Computed values

transition-state theory on r2SCAN+rVV10 gives the reaction O-Ru(C5H5)* + H2O → O-Ru(OH)* + CpH (co-reactant's ligand exchange; following O-H* + RuCp2 → O-Ru(C5H5)* + CpH; the grafted Ru is bonded to one O and one OH of the surface) on α-cristobalite SiO2(101) with 4.9 single silanols per nm² (1.63 nm² cell) (remark: this method missed its lab check on barriers; a lower path may exist; a spin crossing wasn't calculated; the products lie above the transition state) a log rate (base 10, s⁻¹ per free site) with the gas at 1 Torr as the initial state, at 200 °C of -1.4, a log rate (base 10, s⁻¹ per free site) with the gas at 1 Torr as the initial state, at 300 °C of -1.0, a log rate (base 10, s⁻¹ per free site) with the gas at 1 Torr as the initial state, at 400 °C of -0.7, a log10 of the rate constant in s⁻¹ from the adsorbed state at 100 °C of -3.4, a log10 of the rate constant in s⁻¹ from the adsorbed state at 200 °C of -0.2 and a log10 of the rate constant in s⁻¹ from the adsorbed state at 300 °C of 1.9.

transition-state theory on r2SCAN+rVV10 gives the etch step (*Si)2(*SiH)Si(OCH3) + HF(g) → (*Si)2SiF(OCH3) + *SiH2 (HF breaking the Si-Si dimer bond) on (2×1) Si(100) with one hydrogen atom chemisorbed on each atom of the surface dimers (periodic slab with a lateral area of 1.18 nm²) (remark: this method missed its lab check on barriers) a log10 of the rate of passage through the TS in s⁻¹ per free site from the gas-phase reactant at 1 Torr and 25 °C of -14.4, a log10 of the rate of passage through the TS in s⁻¹ per free site from the gas-phase reactant at 1 Torr and 250 °C of -6.9, a log10 of the rate of passage through the TS in s⁻¹ per free site from the gas-phase reactant at 1 Torr and 600 °C of -2.8, a log10 of the rate constant in s⁻¹ for reaction from the adsorbed state at 25 °C of -12.3, a log10 of the rate constant in s⁻¹ for reaction from the adsorbed state at 250 °C of -1.6 and a log10 of the rate constant in s⁻¹ for reaction from the adsorbed state at 600 °C of 4.2.

transition-state theory on RPBE//r2SCAN+rVV10 gives the etch step (*Ge)2(*SiH)GeH + H2O(g) → (*Ge)2(*SiH)Ge(OH) + H2(g) (H2O replacing H) on Si₀.₅Ge₀.₅(100)-(2×1) with one H per dimer atom (lateral cell area of 1.22 nm²) (remark: r2SCAN+rVV10 missed its lab check on barriers; one random arrangement of the alloy) a lg(r/s⁻¹) per free surface site at 25 °C, starting from the gas at a pressure of 1 Torr of -25.7, a lg(r/s⁻¹) per free surface site at 250 °C, starting from the gas at a pressure of 1 Torr of -13.6 and a lg(r/s⁻¹) per free surface site at 600 °C, starting from the gas at a pressure of 1 Torr of -7.1.